Simulation summary

rev-vdW-DF2 run on MgPbO2 (P4mm) finished: E_form = -1.85 eV/atom
PBEsol run on Sc2ZrAs2Se2 (Pmmm) finished: E_form = -1.28 eV/atom